Relaxed structures from a DFT study of interstitial H near the interface of Al2O3 on In-terminated InAs(001)

They can include metastable forms and reference structures, such as a clean host or a free molecule. Learned potentials proposed many of the starting structures, and made any amorphous part.

A periodic cell (Al124As80H5In96O208, charge +1), relaxed in HSE06:
513
Lattice="12.2171 12.2171 0 -12.2171 12.2171 0 -0.1269 -0.2775 28.9809" pbc="T T T"
In 3.324 17.81 0.043
O -1.566 10.713 0.099
O -1.89 22.338 0.1
In -9.569 12.381 0.312
In -5.865 8.84 0.397
In 6.411 8.757 0.434
In 2.708 12.271 0.354
In -0.254 9.02 0.492
In -6.06 15.2 0.541
In -3.252 6.217 0.562
In -3.214 12.35 0.561
In 6.117 15.258 0.623
In -3.061 18.389 0.591
In 9.323 11.934 0.706
In -0.157 21.262 0.76
As 1.417 4.272 1.442
As 1.511 16.528 1.514
As 4.513 7.365 1.599
As 4.532 19.648 1.668
As 1.471 10.552 1.847
As -7.809 13.716 1.821
As -1.445 13.805 1.812
As -1.438 1.464 1.943
As -4.727 10.699 1.886
As 4.388 13.716 1.852
As 1.528 22.868 1.917
As 7.459 10.637 1.954
As -4.657 16.854 1.995
As -4.675 4.652 2.096
As -1.613 7.528 2.087
As -1.6 19.746 2.271
In 0.109 5.905 3.227
In 3.101 9.008 3.245
In 2.911 3.076 3.309
In 0.094 18.111 3.334
In 3.106 21.254 3.295
In -3.059 3.044 3.393
In 5.961 6.09 3.444
In -3.138 9.201 3.432
In -6.262 12.201 3.398
In -0.005 12.176 3.364
In 5.945 12.21 3.41
In -3.027 15.327 3.378
In 2.94 15.265 3.386
In 9.036 9.17 3.536
In -12.178 12.166 3.508
In 5.964 18.344 3.513
As 1.531 7.523 4.804
As -4.615 13.725 4.832
As -1.486 4.54 4.888
As 4.452 4.524 4.919
As -7.693 10.601 4.916
As 4.502 10.582 4.884
As -1.56 10.689 4.918
As 1.478 13.705 4.926
As 7.579 13.705 4.876
As 1.562 19.743 4.851
As 1.53 1.528 4.961
As 7.516 7.593 4.972
As -4.659 7.66 4.952
As 10.646 10.672 4.982
As -1.479 16.731 4.956
As 4.461 16.752 4.967
In -3.077 6.08 6.393
In -0.036 9.055 6.372
In -3.126 12.204 6.435
In 3.005 12.152 6.423
In -6.156 15.226 6.404
In 6.057 15.218 6.447
In -3.076 18.295 6.415
In -0.028 21.266 6.404
In -0.046 3.012 6.474
In 2.989 6.077 6.474
In 6.04 9.135 6.487
In -6.146 9.151 6.513
In -9.19 12.169 6.454
In 9.085 12.2 6.473
In -0.026 15.19 6.506
In 3.014 18.306 6.526
As -4.626 4.565 7.944
As 1.47 10.611 7.914
As -4.628 16.776 7.925
As 1.474 22.842 7.931
As -1.606 1.514 7.983
As 1.458 4.551 8
As -7.633 7.592 8.033
As -1.587 7.588 7.979
As 4.546 7.587 7.989
As -4.633 10.693 8.017
As 7.57 10.658 8.002
As -7.66 13.701 7.981
As -1.601 13.703 7.987
As 4.535 13.674 7.979
As 1.47 16.764 8.014
As -1.567 19.786 7.992
In -0.061 12.134 9.449
In -3.129 3.049 9.512
In 3.019 3.037 9.498
In -0.107 6.019 9.547
In 6.089 6.064 9.519
In -3.139 9.114 9.538
In 3.034 9.149 9.471
In 9.086 9.097 9.515
In -9.17 9.17 9.482
In 12.142 12.157 9.45
In -3.099 15.291 9.482
In 3.029 15.252 9.51
In -6.113 6.045 9.584
In -6.15 12.211 9.574
In 6.039 12.153 9.562
In -0.064 18.256 9.572
As 1.522 7.573 10.92
As 1.433 1.503 10.98
As 4.527 4.568 11.044
As 10.627 10.65 10.993
As -1.582 10.666 11.007
As 1.459 13.696 10.966
As 7.568 13.735 11.038
As -4.626 13.819 11.031
As 1.561 19.813 10.967
As -1.644 4.511 11.132
As -4.649 7.608 11.146
As 7.572 7.586 11.099
As 4.509 10.629 11.094
As -7.712 10.693 11.087
As -1.587 16.714 11.122
As 4.539 16.736 11.102
In 0.056 9.128 12.405
In 0.087 21.41 12.422
In 2.967 12.24 12.545
In 9.093 12.179 12.523
In -3.036 12.319 12.493
In -0.136 2.881 12.605
In 2.993 6.131 12.56
In -9.26 12.274 12.553
In -0.046 15.11 12.606
In -6.124 15.34 12.601
In -3.041 18.346 12.647
In 3.04 18.357 12.609
In -3.082 6.125 12.726
In 5.922 8.989 12.68
In -6.311 9.065 12.677
In 6.026 15.16 12.652
As -4.69 10.825 13.849
As -1.28 19.831 13.936
As 1.449 4.483 14.006
As -1.317 7.625 13.978
As 7.493 10.688 13.979
As 1.313 10.805 13.982
As 1.559 16.65 14.039
As -10.902 10.874 14.07
As -7.746 13.849 14.113
As -4.703 4.51 14.174
As 10.656 13.492 14.23
As 4.532 13.57 14.228
As -4.604 16.812 14.209
As 4.461 7.429 14.284
As -1.518 13.611 14.268
As 4.471 19.755 14.314
H -4.221 7.757 14.941
In -3.154 9.175 15.141
In 9.226 9.181 15.178
In 2.906 9.349 15.354
In -5.968 12.453 15.385
In -9.353 9.378 15.462
In 8.799 14.838 15.463
In 0.068 18.166 15.513
In 3.191 3.388 15.582
In 0.05 6.011 15.555
In 3.292 15.422 15.588
H -3.998 19.975 15.614
In -3.1 15.185 15.67
In 5.93 11.855 15.791
In -0.302 11.825 15.896
In 11.908 11.858 16.024
O 7.236 13.593 16.129
O -1.245 9.955 16.185
O -4.753 13.934 16.2
In 6.221 17.829 16.209
In -6.006 17.888 16.187
O 4.649 10.019 16.318
O -1.22 22.18 16.33
O -1.542 17.419 16.469
O 4.165 4.994 16.634
O -7.689 10.028 16.601
O 4.192 17.064 16.587
O -1.358 5.412 16.822
O -5.646 7.565 16.848
O 1.597 6.689 16.952
O 6.374 7.586 16.999
O 1.485 18.78 17.021
O 1.454 12.159 17.124
Al -7.107 8.438 17.21
O -3.861 9.98 17.154
O 8.352 9.879 17.308
O -10.699 12.196 17.279
O 2.356 2.652 17.371
O -4.267 5.15 17.446
Al 5.06 8.677 17.408
O 1.794 9.472 17.395
O 2.5 14.785 17.425
O -2.949 2.779 17.475
O -4.273 17.42 17.506
Al -2.633 18.16 17.542
O 1.787 21.698 17.487
Al -2.72 6.049 17.595
O -2.802 7.814 17.593
O -6.382 12.369 17.555
O -0.531 13.666 17.648
Al 3.11 18.062 17.626
O -0.662 1.317 17.73
Al 3.136 6.016 17.682
Al 7.867 8.229 17.721
Al -1.659 9.234 17.729
O -2.737 15.206 17.719
O 3.91 19.586 17.743
O -2.592 19.926 17.653
Al -4.501 8.463 17.937
Al 7.217 13.534 17.874
Al -5.063 13.568 17.898
Al 1.167 13.699 17.934
Al -1.519 21.377 17.872
Al 1.051 1.529 17.989
O 5.987 12.269 17.996
Al 1.193 7.997 18.082
Al -7.159 10.911 18.121
Al 1.322 20.15 18.146
O 3.918 7.553 18.208
Al 1.941 10.971 18.311
O -6.192 9.412 18.446
Al -10.26 10.961 18.447
Al -3.543 11.045 18.525
O 8.672 12.688 18.465
Al -3.85 3.809 18.605
Al 8.71 10.967 18.615
O -0.428 8.39 18.727
O 5.875 9.579 18.651
O -1.787 10.751 18.67
O -3.819 12.694 18.663
Al 10.064 13.891 18.725
O 6.825 15.041 18.72
Al -1.604 14.406 18.829
O -5.322 15.1 18.76
Al -3.816 16.111 18.773
O 10.45 10.621 18.862
O -0.273 20.573 18.857
Al 2.864 3.206 18.995
O 2.524 4.936 19.01
O 3.472 11.231 18.963
Al 5.154 11.152 19.045
O 2.532 17.044 19.038
O -8.617 10.991 19.118
Al 2.868 15.309 19.106
O -2.728 5.507 19.343
O -6.722 17.402 19.272
O -2.649 17.743 19.32
O -4.747 7.479 19.442
O 7.595 7.6 19.403
O 5.458 17.296 19.366
O 1.578 2.126 19.631
O 1.855 7.474 19.598
O 2.048 19.579 19.609
O -4.046 9.874 19.737
O 0.815 11.44 19.736
O 1.607 14.156 19.651
O -0.499 15.62 19.693
O -11.385 11.507 19.804
O -3.023 2.907 19.919
O -7.966 14.868 19.943
Al -6.463 15.817 19.901
Al -6.089 6.474 20.04
Al 6.256 6.531 19.96
O 8.078 10.153 19.996
Al -0.978 11.468 20.033
Al 5.779 15.713 20
O 4.238 14.798 20.096
O -0.111 6.037 20.209
Al 3.518 7.86 20.193
Al 11.249 11.419 20.206
O -1.52 13.151 20.232
O -2.896 15.399 20.221
Al -5.693 9.134 20.262
Al 6.574 9.164 20.327
O 10.673 13.067 20.32
O -0.109 18.236 20.34
O -0.719 3.308 20.367
Al -1.407 4.871 20.383
Al 1.712 5.801 20.438
Al -0.639 7.75 20.434
O -7.102 7.883 20.4
Al -1.43 16.949 20.413
O 5.274 7.869 20.509
Al 1.694 17.883 20.451
O -6.411 10.77 20.564
Al -0.563 19.967 20.575
Al 3.38 20.081 20.646
Al -3.322 18.86 20.694
Al -3.418 6.554 20.76
O 5.602 10.755 20.799
O -2.377 7.982 20.869
O -2.32 20.292 20.881
Al -8.128 10.849 21.045
Al 0.522 14.883 20.995
Al 0.774 2.845 21.052
O 3.046 9.334 21.159
O -4.859 18.216 21.237
O -4.976 6.014 21.34
O 3.15 6.484 21.336
O -9.269 9.463 21.264
Al -3.273 9.614 21.327
Al 1.629 12.073 21.259
Al -10.721 12.258 21.339
O -8.986 12.436 21.309
Al -2.15 2.277 21.384
O -1.599 10.438 21.365
Al -2.361 14.228 21.439
O -5.696 15.798 21.448
O 1.597 4.308 21.545
Al 8.944 9.69 21.482
O 1.434 16.36 21.524
O 3.009 18.592 21.539
O 10.581 10.488 21.581
O 3.361 12.226 21.57
Al -7.965 13.908 21.556
O 6.553 15.756 21.556
O -6.292 13.281 21.736
Al 4.202 13.845 21.688
O -2.31 5.364 21.817
O 5.9 13.316 21.769
O -2.273 17.693 21.829
O 0.238 8.18 21.861
O -4.862 8.722 21.912
Al 4.11 10.574 21.907
O 7.422 8.716 21.984
O 0.952 13.466 22.041
O 0.298 20.531 21.966
O 0.783 1.444 22.108
O -3.969 11.089 22.138
Al -5.765 11.593 22.186
Al 1.664 9.223 22.319
O 0.861 10.825 22.273
Al 6.593 11.789 22.337
O 8.745 13.786 22.328
O -0.97 14.934 22.276
O 0.783 23.221 22.297
O 8.236 11.108 22.395
O -3.628 13.697 22.514
Al -5.213 14.571 22.62
Al 1.695 21.652 22.588
O -7.339 10.911 22.736
Al 7.092 14.492 22.733
O -8.651 14.969 22.731
Al 6.888 17.223 22.737
Al -5.266 17.268 22.675
O -1.231 2.997 22.89
Al 4.009 6.396 22.857
Al -0.772 10.704 22.936
O 3.578 14.888 22.918
O 5.187 5.075 23.002
Al 3.892 18.561 23.043
O 5.117 17.284 23.073
Al -0.761 23.033 23.105
O 5.366 10.889 23.191
Al 1.556 4.569 23.346
O -7.389 7.761 23.288
O 4.861 7.823 23.331
O -1.395 12.365 23.315
Al 1.378 16.707 23.287
O 0.165 5.605 23.37
Al -5.675 8.036 23.363
Al 6.582 8.052 23.411
Al -3.355 12.174 23.434
O 0.131 17.931 23.396
O -4.189 3.86 23.499
Al -1.58 4.978 23.464
O 3 10.35 23.534
Al 8.948 12.371 23.467
O 10.827 12.449 23.529
Al -0.093 13.736 23.47
O -4.322 16.02 23.493
Al -1.633 17.654 23.478
Al -0.159 1.703 23.657
Al -0.008 7.464 23.68
O 1.718 8.217 23.736
O 1.902 20.297 23.739
Al -7.622 15.817 23.829
Al 0.13 19.801 23.787
O -4.984 6.459 23.915
O -9.711 10.394 23.918
O 7.176 12.796 23.864
O -4.952 18.678 23.885
O 2.851 5.621 24.003
O -5.265 12.034 23.953
O -6.341 14.606 24.037
Al 4.553 15.861 23.957
O -1.726 6.736 24.147
O -0.756 9.384 24.092
O 2.71 17.62 24.078
Al -8.189 11.105 24.215
O 5.983 14.879 24.25
O 0.808 15.306 24.23
O -1.694 19.276 24.221
O -0.514 21.692 24.207
O 1.052 3.145 24.28
Al 4.215 11.272 24.41
O -2.132 16.523 24.798
O -5.593 9.068 24.855
O -3.164 11.205 24.911
O 6.638 8.969 25.004
Al 2.584 9.169 24.965
O 8.912 11.277 24.973
O -7.878 12.613 25.048
O 4.381 12.821 25.11
Al -3.893 3.563 25.173
O -2.198 4.195 25.207
O 0.574 13.019 25.154
Al -5.985 13.232 25.198
Al -3.83 15.713 25.188
Al 2.477 21.254 25.194
O 0.576 0.888 25.263
Al -4.821 10.606 25.332
Al 6.364 13.453 25.36
O 4.308 4.284 25.478
O -4.293 13.965 25.548
O 0.259 7.551 25.619
O -7.977 9.967 25.606
Al 7.484 10.397 25.603
O 4.361 16.67 25.622
Al -5.103 18.359 25.648
Al 3.603 5.985 25.69
Al -4.954 6.258 25.672
O 4.197 10.105 25.723
O 0.555 19.902 25.73
O 3.396 7.805 25.768
Al -0.302 9.292 25.829
Al 1.124 14.597 25.815
Al 3.235 18.061 25.755
O 3.483 19.83 25.838
Al 1.293 2.435 25.871
Al -1.676 6.89 25.888
O 1.383 10.146 25.924
Al -2.015 19.129 25.938
Al -7.062 8.359 26.02
Al 5.091 8.395 26.006
O 8.086 14.201 25.95
O -5.187 16.615 26.026
Al -0.261 21.519 25.985
O 5.484 6.647 26.164
O 6.411 11.667 26.232
O 7.188 16.746 26.17
O -3.454 6.928 26.266
O 1.394 22.333 26.292
O -5.823 11.674 26.358
Al 0.664 11.748 26.394
O -3.641 18.878 26.378
O -6.322 6.867 26.479
O -0.85 10.896 26.466
Al -11.565 11.778 26.483
Al -1.437 16.294 26.456
O -0.887 23.157 26.458
Al -2.553 11.11 26.561
Al 9.667 11.273 26.562
Al -8.239 13.381 26.593
Al -6.731 15.986 26.649
Al 3.964 13.537 26.66
O -6.697 14.223 26.695
O 2.571 14.491 26.701
O -0.867 17.936 26.726
Al -1.324 4.056 26.755
O -9.516 14.436 26.771
O 5.512 14.377 26.809
Al 5.58 16.172 26.766
O -1.637 20.609 26.842
O -0.754 5.708 26.932
O -1.637 8.456 26.87
O -3.876 9.959 26.879
O -0.121 15.208 26.943
O -2.89 15.46 26.907
O 0.16 3.147 26.984
O 2.382 5.692 27.02
O 8.446 10.026 27.05
Al -7.219 10.836 26.99
Al 0.828 6.619 27.058
Al 5.066 10.886 27.075
O 2.155 17.813 27.129
Al 0.651 18.832 27.146
Al -3.729 13.956 27.238
Al -3.381 8.358 27.308
O -2.75 12.532 27.535
O -6.825 9.281 27.649
O 5.514 9.267 27.618
Al 8.679 14.057 27.639
O -8.328 11.974 27.703
O -2.192 2.964 27.838
O 3.985 12.076 27.751
O 9.491 12.497 27.754
O 0.966 12.529 28.007
Al -2.954 21.017 27.984
H -2.947 5.164 28.097
O -11.346 12.597 28.068
O -7.236 16.376 28.307
O 0.917 7.662 28.402
O 4.981 16.499 28.404
O 0.738 19.673 28.62
H -1.046 11.056 28.726
H -2.16 17.069 28.669
In -0.29 2.122 28.788
O -4.144 7.807 28.791
O -4.613 13.819 28.751
In 3.196 5.18 28.94
O 7.557 13.915 28.922
In 0.109 14.384 28.884
O -4.052 19.942 28.864

A periodic cell (Al124As80H5In96O208, net moment 1 μB), relaxed in HSE06:
513
Lattice="12.2171 12.2171 0 -12.2171 12.2171 0 -0.1269 -0.2775 28.9809" pbc="T T T"
In 3.356 17.824 0.044
O -1.487 10.747 0.051
In 2.686 12.367 0.337
In -9.578 12.383 0.355
In 6.35 8.763 0.464
In -5.803 8.852 0.472
In -0.177 9.059 0.534
In -3.22 6.17 0.586
In 9.289 11.79 0.622
In -6.042 15.219 0.586
In 6.121 15.244 0.59
In -3.096 12.391 0.656
In -3.123 18.414 0.715
In -0.28 21.247 0.672
As 1.405 4.239 1.435
As 4.472 7.356 1.624
As 1.513 16.645 1.557
As 4.556 19.667 1.67
As -7.804 13.717 1.841
As -1.363 13.899 1.832
As 1.516 10.597 1.865
As -4.664 10.725 1.907
As 10.729 13.572 1.885
As 4.406 13.736 1.869
As 1.461 22.824 1.87
As 7.419 10.625 1.975
As -1.581 7.529 2.069
As -4.67 16.835 2.093
As 7.55 16.834 2.087
As -1.605 19.774 2.325
In 0.111 5.884 3.219
In 2.89 3.063 3.319
In 3.078 9.003 3.257
In 3.076 21.257 3.274
In -3.104 9.18 3.443
In -6.25 12.193 3.408
In -0.005 12.204 3.353
In 5.931 12.22 3.424
In 9.16 15.193 3.358
In -3.012 15.279 3.412
In 2.934 15.305 3.361
In 0.125 18.159 3.378
In 5.919 6.091 3.472
In 5.975 18.327 3.503
In 0.013 24.347 3.49
In 8.998 9.173 3.559
As -1.491 4.491 4.848
As 1.526 7.494 4.808
As 1.502 1.498 4.944
As 4.418 4.508 4.934
As -4.639 7.632 4.938
As -7.701 10.585 4.893
As 4.497 10.561 4.887
As -1.538 10.683 4.914
As -4.629 13.707 4.861
As 1.495 13.711 4.913
As 7.584 13.684 4.887
As 1.567 19.783 4.896
As 7.482 7.585 4.991
As 10.623 10.666 4.997
As -1.484 16.741 4.958
As 4.472 16.748 4.966
In -3.072 6.027 6.365
In -0.032 9.034 6.357
In -9.206 12.146 6.431
In 2.99 12.127 6.402
In -3.131 12.166 6.425
In -6.189 15.202 6.403
In 6.051 15.197 6.436
In -3.112 18.263 6.404
In -0.05 21.269 6.42
In -0.064 2.983 6.465
In 2.963 6.054 6.494
In -6.147 9.122 6.477
In 6.007 9.116 6.512
In 9.069 12.18 6.494
In -0.045 15.164 6.476
In 3.01 18.289 6.519
As -4.615 4.522 7.929
As -1.565 7.527 7.939
As 1.458 10.59 7.908
As -4.664 16.744 7.922
As 1.466 22.836 7.929
As 1.438 4.507 8.007
As -7.622 7.567 8.009
As 4.518 7.554 8.015
As -4.635 10.648 7.993
As 7.538 10.644 8.019
As 4.534 13.628 7.951
As -7.691 13.675 7.967
As -1.614 13.671 7.972
As 10.603 13.71 7.992
As 1.46 16.721 7.979
As -1.617 19.773 7.965
In -9.164 9.145 9.44
In -0.088 12.097 9.444
In 12.135 12.136 9.449
In 2.989 2.987 9.508
In -6.123 5.995 9.54
In 6.046 5.998 9.534
In -3.116 9.05 9.468
In 3.006 9.134 9.48
In 9.042 9.058 9.51
In -6.169 12.171 9.526
In -3.15 15.228 9.458
In 2.996 15.172 9.456
In 9.069 15.22 9.523
In -0.128 18.195 9.483
In -0.105 5.989 9.556
In 6.011 12.137 9.583
As 1.526 19.739 10.823
As 1.516 7.541 10.942
As 1.435 1.438 11.007
As -1.6 10.588 10.979
As 10.601 10.621 10.957
As -7.718 10.669 11.048
As -4.663 13.747 11.018
As 1.419 13.667 10.959
As 4.54 16.631 11.015
As -1.626 4.443 11.13
As 4.503 4.48 11.073
As -4.596 7.524 11.064
As 7.519 7.545 11.084
As 4.458 10.629 11.11
As 7.544 13.712 11.07
As -1.644 16.679 11.061
In 0.052 21.297 12.284
In 0.031 9.086 12.426
In 2.944 18.199 12.407
In -6.196 9.062 12.515
In 9.072 12.12 12.517
In -3.104 12.194 12.454
In -0.113 2.833 12.624
In 2.995 6.083 12.569
In -9.228 12.24 12.587
In 2.918 12.244 12.579
In -0.125 15.09 12.559
In -6.2 15.179 12.639
In -3.1 18.28 12.606
In -3.086 6.031 12.683
In 5.885 8.97 12.655
In 5.99 15.145 12.684
As -1.358 19.822 13.821
As -10.803 10.613 13.944
As -4.717 10.747 13.902
As 4.377 19.756 13.913
As 1.482 4.429 14.024
As -1.322 7.512 13.973
As 7.452 10.641 13.96
As 1.263 10.79 14.016
As 1.433 16.673 13.986
As 10.637 13.449 14.222
As -1.573 13.516 14.167
As -7.709 13.654 14.246
As -4.698 16.754 14.15
As 7.453 16.765 14.218
As 4.444 7.422 14.287
As 4.447 13.61 14.274
In -3.031 9.188 15.087
In 9.133 9.079 15.173
In 2.881 9.334 15.367
In 8.72 14.787 15.393
In -3.38 14.896 15.441
H -3.949 19.762 15.443
H -4.09 7.804 15.471
In -9.3 9.18 15.497
In -0.027 18.253 15.456
In 3.26 3.334 15.584
In 0.087 5.924 15.605
In 3.137 15.503 15.585
In 5.686 18.219 15.629
In -6.277 11.919 15.716
In -0.232 23.838 15.708
In 5.893 11.824 15.762
In -0.351 11.868 15.939
O 7.185 13.513 16.042
O -7.507 10.126 16.109
O -4.956 13.651 16.092
In -5.975 17.943 16.149
O -1.281 9.982 16.225
O 4.634 10.004 16.33
O -1.262 22.08 16.256
O 3.951 17.258 16.499
O 4.214 4.978 16.628
O -1.522 17.611 16.59
O -5.877 7.588 16.845
O -1.195 5.269 16.965
O 1.646 6.675 16.955
O 6.456 7.644 16.954
O 1.332 18.946 16.951
Al -7.119 8.773 17.186
O -3.962 9.875 17.239
O 1.42 12.183 17.166
O -11.077 12.324 17.197
O 3.703 19.939 17.168
O 8.295 9.976 17.251
O 2.385 2.665 17.371
Al 5.078 8.644 17.372
O 1.779 9.468 17.394
O 2.319 14.826 17.382
O 8.92 14.858 17.44
O 1.687 21.868 17.443
O -2.627 7.744 17.523
O -2.924 15.096 17.453
O -4.312 17.454 17.488
Al -2.726 18.288 17.544
Al -4.374 8.161 17.579
O -0.697 13.509 17.604
Al 2.958 18.32 17.584
O -4.095 5.281 17.721
Al 3.181 5.986 17.686
O -2.72 20.052 17.733
Al -2.501 5.994 17.766
Al -1.594 9.185 17.759
Al -4.986 13.566 17.836
Al 7.243 13.565 17.803
Al 0.926 1.711 17.942
O -0.754 1.858 17.854
Al 7.744 8.419 17.923
O -6.208 12.294 17.945
Al 1.004 13.718 17.949
Al -1.565 21.435 17.854
O 6.031 12.232 17.958
Al 1.243 7.973 18.098
Al 1.262 20.311 18.084
O 3.986 7.516 18.194
Al 1.953 10.974 18.311
Al -10.395 11.167 18.343
O -3.52 12.739 18.405
Al -3.575 10.997 18.522
Al -4.037 3.777 18.561
O 5.968 9.508 18.63
O -6.552 9.623 18.57
Al 8.677 11.021 18.589
O 8.621 12.729 18.57
Al -2.089 13.983 18.637
Al -3.833 16.08 18.605
O -1.829 10.633 18.748
Al 9.983 14.003 18.749
O 6.692 15.001 18.724
O -5.353 15.068 18.704
O -0.373 8.351 18.769
O 10.429 10.712 18.794
O 3.517 11.137 18.927
O -8.822 11.491 18.864
O 2.5 17.088 18.945
O -0.294 20.678 18.874
Al 2.93 3.165 19.003
O 2.597 4.906 19.025
Al 5.203 11.109 18.992
Al -7.154 11.228 18.963
Al 2.771 15.339 19.046
O -4.78 7.731 19.265
O -2.659 17.742 19.3
O 2.278 19.562 19.31
O -6.683 17.33 19.413
O 5.464 17.354 19.353
O -2.381 5.893 19.529
O 7.565 7.545 19.494
O 1.605 2.135 19.623
O 1.938 7.441 19.583
O 1.548 14.151 19.621
O -0.516 15.66 19.735
O 0.823 11.391 19.751
O -11.45 11.569 19.835
O -2.984 3.121 19.869
Al -5.918 6.513 19.872
O 8.109 10.061 19.93
O -4.216 10.221 19.927
O -2.989 15.147 19.924
O -7.941 14.825 20.013
Al -6.385 15.727 19.994
Al 5.689 15.761 19.976
Al 6.252 6.477 20.087
Al -0.975 11.407 20.065
O 4.144 14.856 20.071
Al 3.541 7.864 20.223
Al -5.714 9.154 20.166
Al 11.193 11.516 20.16
O -1.51 13.078 20.204
O -0.023 18.364 20.235
O 0.03 6.033 20.341
O -7.052 7.809 20.331
O 10.584 13.138 20.332
Al -1.285 17.085 20.272
Al 6.576 9.137 20.389
Al 1.725 17.876 20.381
Al -1.292 4.899 20.465
Al 1.809 5.77 20.46
Al -0.641 7.72 20.465
Al -0.603 20.04 20.547
Al 3.454 20.076 20.527
O -0.695 3.312 20.558
O 5.281 7.864 20.557
O -6.701 10.791 20.712
Al -3.317 18.81 20.706
O 5.62 10.744 20.761
O -2.338 20.27 20.913
Al -3.211 6.55 20.984
O -2.373 8.088 21.002
Al 0.487 14.902 20.969
Al 0.854 2.822 21.064
O -4.852 6.048 21.23
O 3.05 9.342 21.161
O -9.253 9.42 21.183
Al 1.608 12.071 21.265
Al -2.301 14.292 21.302
Al -2.133 2.362 21.405
O 3.19 6.491 21.372
Al -3.333 9.686 21.391
O -1.639 10.491 21.431
Al -10.685 12.215 21.356
O -4.826 18.221 21.361
Al 8.955 9.698 21.462
O 3.349 12.238 21.534
O -5.588 15.738 21.539
O 6.533 15.803 21.506
O 1.462 16.382 21.474
O 2.945 18.669 21.476
O -1.61 22.709 21.518
O 1.683 4.276 21.567
O -8.936 12.322 21.565
Al -7.984 13.887 21.623
O -6.312 13.299 21.71
O 5.874 13.354 21.735
Al 4.164 13.876 21.651
Al -8.155 10.678 21.832
O -2.184 17.628 21.752
O -2.22 5.333 21.924
O 0.248 8.2 21.87
O -4.923 8.751 21.878
Al 4.111 10.598 21.878
O 0.319 20.524 21.912
O 7.433 8.755 22.027
O 0.954 13.48 22.022
O 0.809 1.418 22.114
Al 1.668 9.232 22.329
O 0.853 10.834 22.303
O 8.254 11.171 22.298
Al -5.644 11.742 22.279
Al 6.593 11.831 22.301
O 8.735 13.854 22.305
O -0.961 14.927 22.278
O -3.976 11.062 22.371
O -3.508 13.731 22.393
O 0.833 23.191 22.371
Al 1.683 21.608 22.474
Al -5.319 5.062 22.649
Al 7.077 14.54 22.683
Al -5.151 14.474 22.761
O -8.641 14.976 22.794
Al -5.222 17.201 22.753
Al 4.045 6.402 22.887
O 3.573 14.94 22.888
Al 3.897 18.596 22.949
O -1.25 2.985 23.012
Al -0.782 10.698 22.977
O -6.993 17.308 23.008
O 5.125 17.333 23.001
O -6.924 10.876 23.119
Al -0.769 23.025 23.066
O -7.436 7.838 23.17
O 5.367 10.924 23.152
Al 1.423 16.709 23.24
Al -5.722 8.093 23.328
O 0.169 17.934 23.348
Al 1.61 4.549 23.357
O 0.221 5.586 23.411
O 4.89 7.824 23.355
Al 6.609 8.03 23.439
O -1.379 12.354 23.428
Al 8.957 12.403 23.427
Al -1.586 17.59 23.431
O -4.207 3.921 23.463
Al -1.505 4.919 23.549
O 3.014 10.352 23.523
Al -3.293 12.292 23.496
O 10.837 12.442 23.488
Al -0.083 13.741 23.455
O -9.292 10.378 23.564
O -4.244 15.997 23.597
Al -0.137 1.694 23.664
Al 0.018 7.448 23.686
O 1.748 8.197 23.728
O 1.869 20.4 23.73
O -5.116 12.639 23.818
O 7.179 12.799 23.823
Al 0.117 19.794 23.758
O -5.019 6.517 23.864
Al -7.641 15.889 23.875
Al 4.579 15.902 23.907
O 2.909 5.587 24.029
O 2.732 17.683 24.02
O -4.91 18.676 23.97
O -0.762 9.341 24.092
O -6.346 14.759 24.145
O -0.588 21.657 24.142
O -1.692 6.704 24.165
O 5.99 14.896 24.194
O 0.844 15.329 24.201
O -1.696 19.222 24.157
O 1.091 3.142 24.295
Al -8.021 11.203 24.406
Al 4.229 11.28 24.395
O -2.073 16.561 24.849
O -5.615 9.021 24.925
Al 2.608 9.161 24.948
O 8.935 11.279 24.926
O 6.624 8.996 24.99
O -3.279 11.266 24.999
Al -3.901 3.58 25.132
O -7.872 12.746 25.122
O 4.385 12.839 25.079
O 0.64 13.023 25.094
Al 2.607 21.304 25.08
O 0.601 0.899 25.245
O -2.21 4.207 25.241
Al -5.917 13.386 25.265
Al 6.368 13.473 25.317
Al -3.764 15.778 25.296
Al -4.756 10.44 25.534
Al 7.476 10.436 25.535
O 4.375 4.354 25.551
Al -4.954 6.284 25.633
O 0.28 7.528 25.628
O 4.383 16.703 25.567
Al 3.618 6.007 25.734
O -8.031 10.016 25.722
O 4.205 10.13 25.722
O -4.265 14.077 25.719
Al 3.263 18.091 25.705
Al -5.04 18.475 25.744
O 0.534 19.868 25.664
O 3.425 7.813 25.773
Al -0.296 9.265 25.821
Al 1.176 14.595 25.773
O 3.536 19.866 25.759
Al 1.306 2.447 25.89
Al -1.658 6.867 25.898
O 1.382 10.105 25.876
O 8.09 14.21 25.899
Al -1.929 19.138 25.887
Al -0.229 21.515 25.896
Al 5.106 8.434 26.033
O 1.445 22.39 26.016
Al -7.035 8.358 26.106
O 7.189 16.77 26.122
O -5.846 11.639 26.227
O 6.415 11.696 26.194
O -5.075 16.736 26.155
O 5.541 6.714 26.252
O -3.453 6.949 26.251
Al 0.682 11.714 26.295
O -0.857 10.896 26.364
Al -11.544 11.784 26.43
O -3.588 19.18 26.44
O -0.843 23.137 26.434
O -6.321 6.843 26.498
Al 9.686 11.169 26.536
Al -1.33 16.297 26.483
Al -2.527 11.156 26.614
Al 3.988 13.553 26.639
Al -8.202 13.473 26.69
O 2.609 14.524 26.682
Al -6.647 16.071 26.709
Al 5.587 16.201 26.735
Al -1.344 4.038 26.791
O -6.65 14.291 26.794
O 5.528 14.409 26.753
O -9.517 14.486 26.828
O -0.834 17.956 26.756
O -1.581 20.634 26.759
O -1.603 8.427 26.89
O 8.411 9.96 26.95
O -0.033 15.207 26.922
O 0.141 3.121 26.99
O -0.746 5.688 26.951
O 2.389 5.699 27.042
O -3.815 9.937 26.987
O -2.787 15.525 27
Al 0.83 6.611 27.081
Al -7.189 10.87 27.073
Al 5.081 10.925 27.075
O 2.206 17.875 27.101
Al 0.688 18.866 27.121
Al -3.319 8.313 27.372
Al -3.634 14.035 27.366
O 5.506 9.312 27.639
O -2.71 12.563 27.596
Al 8.669 14.001 27.592
O -6.737 9.311 27.68
O 9.454 12.421 27.698
O -2.205 2.906 27.839
O -8.257 12.035 27.775
O 4.028 12.126 27.756
Al -3.095 20.793 27.758
O 1.005 12.404 27.885
O -11.309 12.56 28.028
H -2.923 5.153 28.091
O 0.931 7.647 28.426
O -7.2 16.423 28.362
O 4.992 16.506 28.376
O 0.771 19.783 28.546
H -2.267 17.239 28.63
H -0.946 11.099 28.728
In -0.304 2.07 28.783
O -4.118 7.765 28.824
O -4.557 13.858 28.842
O 7.527 13.886 28.857
In 0.379 14.34 28.866
O -4.163 19.895 28.888
O -2.15 21.92 28.93
In 3.193 5.175 28.965
